First-principles data

With r²SCAN, we obtain for an In atom (bonded to 4 O; to 5 O without the defect; 2.58 Å from the defect) at an O vacancy (charge 0; the missing O was bonded to 2 In and 1 Ga; nearest metals Ga at 1.2 Å, In at 1.8 Å, In at 2.6 Å, Ga at 3.3 Å and Zn at 3.6 Å) in low-density amorphous structure of InGaZnO4 at 5.53 grams per cubic centimetre (remark: not checked against measurements; a learned potential made the glass; with the core hole its sign may differ) an In 1s binding energy shift in the initial-state approximation, relative to the In mean in the pristine film of 0.26 eV and a defect-induced initial-state shift in the In 1s binding energy of the same atom of 0.11 eV.
With r²SCAN, we obtain for an In atom (bonded to 4 O and 2 H; to 5 O without the defect; 1.86 Å from the defect) at an O vacancy holding two H (charge 0; as two H on metals; the missing O was bonded to 3 In; nearest metals In at 2.0 Å, In at 2.2 Å, In at 2.3 Å, Ga at 3.0 Å and Zn at 3.1 Å) in amorphous multicomponent oxide with In, Ga and Zn cations in a mole ratio of 4:2:3 (remark: not checked against measurements; a learned potential made the glass; with the core hole its sign may differ) an In 1s binding energy shift in the initial-state approximation, relative to the In mean in the pristine film of -0.02 eV and a defect-induced initial-state shift in the In 1s binding energy of the same atom of 0.30 eV.